Calculated properties

NbRu [Pmmn, No. 59] by HSE => density of states within about 0.4 eV of the Fermi level 0.937 states/eV per atom
HfIr$_{2}$Ga [I4/mmm, No. 139] by vdW-DF => density of states within about 0.2 eV of the Fermi level 0.224 states/eV per atom, mean Fermi velocity 8.814 10⁵ m/s
MgPb3SnTe5 [R3m] by rev-vdW-DF2 => electron effective mass 0.18 m_e
HfNbSi$_{2}$As$_{2}$ [P4mm, No. 99] by r2SCAN+SOC => volume 17 Å³/atom
K$_{3}$RbF$_{4}$ [Cmmm, No. 65] by r²SCAN => lowest optical phonon at the zone centre (negative if imaginary) 72.27 cm⁻¹, mean electronic relative permittivity 1.965, long-wavelength refractive index (mean over directions) 1.402
Rh3PtAl4 [Pmmm], at 6 GPa by MACE-MPA-0 (machine-learned potential) => lowest optical phonon at the zone centre (negative if imaginary) 85.49 cm⁻¹
CsIO6Si [No. 149] by GGA-PBEsol => lowest optical phonon at the zone centre (negative if imaginary) 54.53 cm⁻¹, mean electronic relative permittivity 3.157, long-wavelength refractive index (mean over directions) 1.777, birefringence (extraordinary less ordinary index) -0.221
AgInSe$_{2}$ [R$\bar{3}$m, No. 166] by TM => density of states within about 0.2 eV of the Fermi level 0.257 states/eV per atom, mean Fermi velocity 3.629 10⁵ m/s
In$_{3}$GaN$_{3}$Sb [Pmm2, No. 25] by LDA => volume 17 Å³/atom
In4Al2N5As [P3m1] by r2SCAN+SOC => formation energy -0.3 eV/atom
CdSnSiO5 [C2/c], at 4 GPa by HSE => computed band gap 4.4 eV
Si$_{2}$CGe [P3m1, No. 156], biaxially strained by +2.4% in the (0001) plane by vdW-DF3-opt1 => volume 16 Å³/atom
HfZr$_{2}$Pd [P4/mmm, No. 123] by PET-OMat-S (machine-learned potential) => formation energy -0.4 eV/atom
Cd3HgSe2Te2 [P3m1] by GGA-PBEsol => formation energy -0.4 eV/atom
Sn$_{2}$GeS$_{2}$Se$_{4}$ [P3m1, No. 156] by rVV10 => elastic constant C44 7.88 GPa, Poisson's ratio (Hill average) 0.315
Cd6HfO8 [Fm-3m] by OFR2 => volume 14 Å³/atom
Li$_{2}$Mg$_{2}$SbP [P4mm, No. 99] by PBEsol+D3 => computed smallest direct gap 0.822 eV
Cs2KZrOF5 [I4mm] by HSE => volume 21 Å³/atom
Sr2OIBr [Ima2, no. 46], (100) plane strained biaxially by -0.75% by r²SCAN (remark: without LO-TO splitting) => highest zone-center phonon 466 cm-1
Zn$_{5}$SSe$_{4}$ [R3m, No. 160] by r2SCAN-L => formation energy -0.8 eV/atom
Pt$_{7}$Ni$_{2}$ [P$\bar{3}$1m, No. 162], pressurized to 5 GPa by r²SCAN => volume 14 Å³/atom
LiCuGa$_{2}$Se$_{4}$ [I$\bar{4}$2m, No. 121] by PET-OMAD-S (machine-learned potential) => formation energy -0.7 eV/atom
Ti4Nb3MoN4 [I4mm] by r²SCAN (remark: doubtful: the cell and its end members may not have kept one structure) => energy of mixing from TiMoN and TiNbN in the P4/nmm structure 66.78 meV/atom
Ga4PAs3 [P-4m2], on the lattice of In4PAs3 by r²SCAN => mean distance to the nearest neighbour 2.616 Å, mean distance from the Ga site to its 4 nearest neighbours 2.623 Å
Sc$_{2}$GaAl [Pmma, No. 51] by SevenNet-0 (machine-learned potential) (remark: doubtful: it relaxed to a cell whose proportions differ from the given one's by over 8%) => lowest optical phonon at the zone centre (negative if imaginary) -27.32 cm⁻¹
Cu$_{2}$CaCl$_{4}$ [P$\bar{4}$2m, No. 111] by HSE => computed smallest direct gap 3.414 eV
PbTaNbO$_{6}$ [Cm, No. 8] by r²SCAN => static dielectric constant 27
LaYSe$_{3}$ [Fdd2, No. 43] by SOGGA11 => volume 33 Å³/atom
RbBa$_{2}$SbO [P4/mmm, No. 123] by GGA-PBEsol => formation energy -1.5 eV/atom
Hf$_{2}$SnGeO$_{8}$ [C222, No. 21] by SevenNet-0+D3(BJ) (machine-learned potential) => shear modulus (Hill average) 47.57 GPa, Young's modulus (Hill average) 130.3 GPa, highest zone-centre vibration of the computed cell 838.0 cm⁻¹, energy of mixing from HfSnO4 and HfGeO4 in the I-4m2 structure 4.166 meV/atom, Poisson's ratio (Hill average) 0.370, longitudinal speed of sound in a polycrystal 5.711 km/s
Ga4AlN2As3 [R3m], +1% biaxial strain in the (0001) plane by r²SCAN => volume 18 Å³/atom
CaCu$_{2}$GaSi [I4mm, No. 107] by GGA-PBEsol => density of states within about 0.2 eV of the Fermi level 0.402 states/eV per atom, shear modulus (Hill average) 37.25 GPa, Young's modulus (Hill average) 98.10 GPa, elastic constant C11 159.3 GPa, elastic constant C12 30.10 GPa, elastic constant C13 71.23 GPa